| Compound | Case | Theory | Remark | sum of F atomic spin populations [electrons] | sum of Hf atomic spin populations [electrons] | sum of Mg atomic spin populations [electrons] | sum of O atomic spin populations [electrons] |
|---|---|---|---|---|---|---|---|
| monoclinic HfO₂ | (F(O)–Mg(Hf)) defect complex, charge state 0, total spin 1/2, O site with CN = 3 (avg. O–Hf 2.08 Å), point group ≈ C1 | PBEsol on HSE06 geometries | this charge is never the stable one | 0.00 | -0.03 | 0.00 | 1.03 |